Calculated properties

compound, system, theory, remark, result
Cu(111) (clean surface), "tetrakis(dimethylamido)hafnium adsorbed on a full inhibitor layer of butanoic acid (bound by nPrCOOH → C4H7O2* + ½ H2; 6.1 per nm²), surface cell area 1.48 nm²", r²SCAN+rVV10, not checked against measurements, "adsorption energy for molecular (undissociated) adsorption, negative if favorable -0.60 eV"
amorphous HfO2 surface bearing 6.7 OH groups per nm², "reaction CHO2* + H2O → HCOOH + OH* at a full inhibitor layer of HCOOH (bound by HCOOH + OH* → CHO2* + H2O; 6.7 per nm²), surface cell area 1.19 nm², p = 10 Pa", transition-state theory on rev-vdW-DF2//r²SCAN+rVV10, r2SCAN+rVV10 missed its lab check on layers' densities and losses; a higher saddle may lie on the way; an unconfirmed saddle; one patch of a glass that a learned potential made; the loss may only thin the layer; with estimated vibrations, "log10 of the net rate per site in s⁻¹ at 150 °C, ignoring competing reactions -5.3; log10 of the net rate per site in s⁻¹ at 250 °C, ignoring competing reactions -3.6; log10 of the net rate per site in s⁻¹ at 350 °C, ignoring competing reactions -2.5; log10 of the net rate per site in s⁻¹ at 450 °C, ignoring competing reactions -1.7"
"amorphous Ta2O5 carrying chemisorbed O-Mo(PhEt)(PhEt·H)* (from Mo(PhEt)2 + O-H*, H added to one PhEt), 4.7 OH per nm²", "reaction Mo(PhEt)(PhEt·H)* + H2 → MoH(PhEt)* + PhEt·H2, surface cell area 1.27 nm², p = 10 Pa", transition-state theory on rev-vdW-DF2//r²SCAN+rVV10, not checked against measurements; a lower path may exist; a structure isn't fully relaxed; includes a rearrangement of the surface; one patch of a glass that a learned potential made; the precursor's own reaction is doubtful; the reference surface isn't in its lowest form; the saddle may be that of another motion; the slab has a lower form; the surface rearranged as it relaxed, "log10 of the net rate per site in s⁻¹ at 150 °C, ignoring competing reactions -4.1; log10 of the net rate per site in s⁻¹ at 250 °C, ignoring competing reactions -2.3; log10 of the net rate per site in s⁻¹ at 350 °C, ignoring competing reactions -1.1; log10 of the net rate per site in s⁻¹ at 450 °C, ignoring competing reactions -0.1"
OH-covered wurtzite CoO(0001) (5.7 bridging OH/nm²) as a model for the native oxide on Co, "reaction Ru(tmm)(CO)3 → Ru(tmm)(CO)2* + CO (Ru(tmm)(CO)3 = tricarbonyl(trimethylenemethane)ruthenium) at a full inhibitor layer of (dimethylamino)trimethylsilane (bound by SiMe3(NMe2) + H* → SiC3H9* + C2H7N; 2.8 per nm²), less one molecule per cell,, surface cell area 1.40 nm²", optB88-vdW//r²SCAN+rVV10, not checked against measurements; this method nearly closes the oxide's gap, "apparent activation energy relative to the separated reactants 0.80 eV; activation energy Ea referenced to the adsorbed state 1.76 eV; transition-state energy difference between the inhibited and uninhibited surfaces (inhibited − uninhibited, each at its best site) 0.17 eV; final-state energy with products adsorbed, relative to reactants at infinite separation 0.44 eV; ΔE, separated reactants → separated products 0.40 eV"
bare TiN(100) slab, "reaction [C7H8N]* + Ru(EtCp)2 → EtCp* + [C7H8N]Ru(EtCp) (Ru(EtCp)2 = bis(ethylcyclopentadienyl)ruthenium) at a full inhibitor layer of p-toluidine (bound by toluidine → C7H8N* + ½ H2; 5.6 per nm²), surface cell area 1.78 nm², p = 10 Pa", transition-state theory on r²SCAN+rVV10, "not checked against measurements; a surface atom is drawn up, over an unknown barrier; an inhibitor lifts off the surface, over an unknown barrier; from a constrained structure, not a true saddle; its electronic state is in doubt; with estimated vibrations", "base-10 logarithm of the Arrhenius A factor for reaction from the adsorbed precursor state in s⁻¹ at 250 °C 13.5; log k (base 10, k in s⁻¹) for the surface reaction from the adsorbed state at 250 °C -69.0"
amorphous MoO3 with 4.1 × 10¹⁴ OH/cm² (model of Mo native oxide), "reaction Ru(EtCp)2 → C14H17Ru* + H* (by C-H scission, and then H2O leaves to the gas; Ru(EtCp)2 = bis(ethylcyclopentadienyl)ruthenium) at a full inhibitor layer of butanethiol (bound by BuSH + OH* → C4H9S* + H2O; 4.1 per nm²), less one molecule per cell,, surface cell area 1.46 nm², p = 10 Pa", transition-state theory on rev-vdW-DF2//r²SCAN+rVV10, "not checked against measurements; one patch of a glass that a learned potential made; the product can fall back, so it assumes a further step that takes 1 s; with estimated vibrations", "log10 of the net rate per site in s⁻¹ at 150 °C, ignoring competing reactions -16.1; log10 of the net rate per site in s⁻¹ at 250 °C, ignoring competing reactions -15.4; log10 of the net rate per site in s⁻¹ at 350 °C, ignoring competing reactions -13.9"
hydrogen-terminated silicon (110) surface with one H atom on each topmost Si, "reaction Si-H* + Si3H8 → Si-SiH2(SiH3)* + SiH4, surface cell area 1.25 nm²", ωB97M-V//r²SCAN+rVV10, r2SCAN+rVV10 missed its lab check on barriers, activation energy Ea referenced to the adsorbed state 2.77 eV; apparent activation energy relative to the separated reactants 2.33 eV
W(110) (clean surface), "MoF6 adsorbed on a full inhibitor layer of ethanol (bound by EtOH → C2H5O* + ½ H2; 6.7 per nm²), less one molecule per cell,, surface cell area 1.48 nm²", transition-state theory on optB88-vdW//r²SCAN+rVV10, "not checked against measurements; each molecule is taken to wait as the bound ion; the adsorbed precursor is ionized, so this holds only at about one per cell; the reference layer relaxed to a lower form; with estimated vibrations", "Ea(molecular desorption, 400 °C) in the Arrhenius rate law 1.66 eV; log10 of the first-order rate constant for molecular desorption in s⁻¹ at 250 °C -0.7; log10 of the first-order rate constant for molecular desorption in s⁻¹ at 400 °C 2.9; log10 of the first-order rate constant for molecular desorption in s⁻¹ at 550 °C 5.1"
"bare cubic TaN(100), distorted", "MoCl5 adsorbed, 1.54 nm² cell", r²SCAN+rVV10, includes a rearrangement of the surface; the ideal slab's distortion is peculiar to this cell, "adsorption-induced change in cell dipole moment, positive with the positive end outward -1.45 e Å; ΔWF upon adsorption 1.64 eV; ZPE correction to the adsorption energy 0.04 eV; harmonic-limit adsorption entropy at 250 °C, 1 bar -220 J/(mol K)"
"amorphous Si2N2O surface model with NH2, OH and NH groups at respective areal densities of 1.7, 3.4 and 3.4 nm⁻²", "reaction O-H* + Hf(MeCp)2Me(OMe) → O-Hf(MeCp)2Me* + MeOH (Hf(MeCp)2Me(OMe) = methoxo(methyl)bis(methylcyclopentadienyl)hafnium), surface cell area 1.18 nm²", r²SCAN+rVV10, one patch of a glass that a learned potential made; the slab has a lower form, transition-state Bader charge of the reacting H atom 0.65 e; transition-state Bader charge of the reacting Hf atom 2.27 e
Ru(0001) (clean surface), "reaction [C2H5S]* + Ru(tmm)(CO)3 → [C2H5S]Ru(tmm)(CO)2* + CO (Ru(tmm)(CO)3 = tricarbonyl(trimethylenemethane)ruthenium) at a full inhibitor layer of diethyl sulfide (bound by Et2S → C2H5S* + C2H5*; 2.5 per nm²), surface cell area 1.57 nm², p = 10 Pa", transition-state theory on r²SCAN+rVV10, not checked against measurements; an unconfirmed saddle; with estimated vibrations, "base-10 logarithm of the Arrhenius A factor for reaction from the adsorbed precursor state in s⁻¹ at 250 °C 12.5; log k (base 10, k in s⁻¹) for the surface reaction from the adsorbed state at 250 °C 2.7"
bare NiAl(110), "reaction Ru(dmbd)(CO)3 → Ru(dmbd)(CO)2* + CO* (Ru(dmbd)(CO)3 = tricarbonyl(2,3-dimethylbutadiene)ruthenium), 0.92 nm² cell, gas at 10 Pa", transition-state theory on r²SCAN+rVV10, this method missed its lab check on sticking probabilities; a higher saddle may lie on the way; the adsorbed molecule has a nearly broken bond, "Arrhenius activation energy referenced to the adsorbed state at 250 °C 0.00 eV; base-10 logarithm of the Arrhenius A factor for reaction from the adsorbed precursor state in s⁻¹ at 250 °C 12.5; log k (base 10, k in s⁻¹) for the surface reaction from the adsorbed state at 250 °C 12.5; log10 of the forward turnover frequency in s⁻¹ at 250 °C, neglecting the reverse reaction 4.1"
Si0.5Ge0.5(100)-(2×1) slab with one H adsorbed on each atom of the surface dimers, "reaction MoOCl4 → MoCl4* + O*, surface cell area 1.22 nm², p = 10 Pa", transition-state theory on r²SCAN+rVV10, this method missed its lab check on sticking probabilities; a higher saddle may lie on the way; an electron probably moves on adsorption; one random arrangement of the alloy; other bonds change too; with estimated vibrations, "Arrhenius activation energy referenced to the adsorbed state at 250 °C 0.89 eV; base-10 logarithm of the Arrhenius A factor for reaction from the adsorbed precursor state in s⁻¹ at 250 °C 13.4; log k (base 10, k in s⁻¹) for the surface reaction from the adsorbed state at 250 °C 4.7; log10 of the forward turnover frequency in s⁻¹ at 250 °C, neglecting the reverse reaction -0.3"
"hydroxylated monoclinic ZrO2(-111), with 4.5 bridging OH per nm², carrying the product of Ru(chd)(CO)3 → Ru(chd)(CO)2* + CO", "reaction Ru(chd)(CO)2* + H2 → RuH(CO)2(chd·H)*, surface cell area 1.33 nm²", optB88-vdW//r²SCAN+rVV10, not checked against measurements; other bonds change too; the path runs on past a lower product; the reference surface relaxed to a lower form, "final-state energy with products adsorbed, relative to reactants at infinite separation 0.67 eV"
Mo(110) (clean surface), "reaction MoF6 → MoF4* + F* + F* at a full inhibitor layer of butylphosphonic acid (bound by BuPO3H2 → PC4H10O3* + ½ H2; 5.9 per nm²), surface cell area 1.54 nm², p = 10 Pa", transition-state theory on rev-vdW-DF2//r²SCAN+rVV10, "not checked against measurements; a higher saddle may lie on the way; an inhibitor lifts off the surface, over an unknown barrier; each molecule is taken to wait as the bound ion; from a constrained structure, not a true saddle; includes a rearrangement of the surface; the adsorbed precursor is ionized, so this holds only at about one per cell; the inhibitors move aside, over an unknown barrier; the top may be a constrained point on the way into the layer; with estimated vibrations", "Arrhenius activation energy referenced to the adsorbed state at 400 °C 3.42 eV; log k (base 10, k in s⁻¹) for the surface reaction from the adsorbed state at 400 °C -13.3; log10 of the forward turnover frequency in s⁻¹ at 400 °C, neglecting the reverse reaction -15.8"
"amorphous SiO2 with 4.1 OH per nm², carrying the product of O-H* + Ru(cymene)(chd) → O-Ru(cymene)(chd·H)*", "reaction Ru(cymene)(chd·H)* + H2 → RuH(cymene)* + chd·H2, 1.45 nm² cell, gas at 10 Pa", transition-state theory on ωB97M-V//r²SCAN+rVV10, not checked against measurements; a higher saddle may lie on the way; a lower path may exist; a structure isn't fully relaxed; one patch of a glass that a learned potential made; the precursor's own reaction is doubtful; the slab has a lower form; with estimated vibrations, "log k (base 10, k in s⁻¹) for the surface reaction from the adsorbed state at 250 °C -4.7"
"bare CoSi2(111), ending in a Si-Co-Si trilayer", "reaction [C4H9S]* + MoCl5 → Cl* + [C4H9S]MoCl4 at a full inhibitor layer of butanethiol (bound by BuSH → C4H9S* + H*; 3.6 per nm²), 1.10 nm² cell, gas at 10 Pa", transition-state theory on rev-vdW-DF2//r²SCAN+rVV10, not checked against measurements; each molecule is taken to wait as the bound ion; other bonds change too; with estimated vibrations, log10 of the reverse rate constant in s⁻¹ at 400 °C 4.4
"β-Si3N4(0001) with 6.0 OH and 6.0 NH per nm², carrying the product of O-H* + Mo(NtBu)2(NMe2)2 → O-Mo(NtBu)2(NMe2)* + HNMe2", "reaction Mo(NtBu)2(NMe2)* + H2 → MoH(NtBu)(NHtBu)(NMe2)*, 1.50 nm² cell, gas at 10 Pa", transition-state theory on ωB97M-V//r²SCAN+rVV10, not checked against measurements; a lower path may exist; the precursor's own reaction is doubtful; the slab has a lower form; with estimated vibrations, "log k (base 10, k in s⁻¹) for the surface reaction from the adsorbed state at 250 °C -5.8"
amorphous Al2O3 surface bearing 7.2 OH groups per nm², "MoCl5 adsorbed on a full inhibitor layer of octylphosphonic acid (bound by OctPO3H2 → OctPO3H2*; 4.5 per nm²), less one molecule per cell,, surface cell area 1.11 nm², p = 10 Pa", transition-state theory on r²SCAN+rVV10, not checked against measurements; one patch of a glass that a learned potential made; the reference layer relaxed to a lower form; the slab has a lower form; with estimated vibrations, "log₁₀ of the equilibrium fractional surface coverage of the undissociated molecule at 400 °C, reactions excluded -5.6"
Si(100)-(2×1) surface with two H per dimer (one on each atom) versus an amorphous SiO2 surface with 4.1 OH sites per nm², "initial uptake of MoOCl4 with no inhibitor, precursor partial pressure 10 Pa", transition-state theory on HSE06-D3(BJ)//r²SCAN+rVV10 (no better than guessing on published processes), "r2SCAN+rVV10 missed its lab check on sticking probabilities; first steps on ideal surfaces, not a film's selectivity; one patch of a glass that a learned potential made; the slab has a lower form; this approach missed its lab check on selectivity; uptake on H-terminated Si is rough", log₁₀[r_uptake(H-terminated Si)/r_uptake(SiO2)] at 250 °C -1.9; log₁₀[r_uptake(H-terminated Si)/r_uptake(SiO2)] at 400 °C -1.1; log₁₀[r_uptake(H-terminated Si)/r_uptake(SiO2)] at 550 °C -0.7
Ir(111) (clean surface), "HfCl4 adsorbed on a full inhibitor layer of aniline (bound by aniline → aniline*; 1.3 per nm²), surface cell area 1.59 nm²", r²SCAN+rVV10, -, "shortest adsorbate–surface Cl–Ir distance (Cl of the adsorbate, Ir of the surface) 2.49 Å; shortest adsorbate–surface Hf–Ir distance (Hf of the adsorbate, Ir of the surface) 2.72 Å; Δz of the precursor's Hf from the undisturbed layer's top heavy atom, positive above it 0.2 Å; net QTAIM (Bader) charge of the adsorbed species -0.28 e"
(0001)-oriented hexagonal La2O3 with a hydroxyl-terminated surface carrying 10.0 OH sites per nm², "reaction [C6H6N]* + HfCl4 → Cl* + [C6H6N]HfCl3 at a full inhibitor layer of aniline (bound by aniline + OH* → C6H6N* + H2O; 3.3 per nm²), less one molecule per cell,, surface cell area 1.20 nm²", HSE06-D3(BJ)//r²SCAN+rVV10, "not checked against measurements; in the adsorbed product the ligand only bridges to the surface; the slab has a lower form; the surface has many forms, and lower ones may exist", "final-state energy with products adsorbed, relative to reactants at infinite separation -1.89 eV"
"disordered RuO2 layer on Ru(0001), with 3.8 OH per nm² (a model of ruthenium's native oxide)", "reaction [C4H9S]* + Hf(NMe2)4 → NMe2* + [C4H9S]Hf(NMe2)3 (Hf(NMe2)4 = tetrakis(dimethylamido)hafnium) at a full inhibitor layer of butanethiol (bound by BuSH + OH* → C4H9S* + H2O; 3.8 per nm²), 1.57 nm² cell", r²SCAN+rVV10, "not checked against measurements; from a constrained structure, not a true saddle; its electronic state is in doubt; one patch of a glass that a learned potential made", apparent activation energy relative to the separated reactants 0.57 eV; activation energy Ea referenced to the adsorbed state 1.72 eV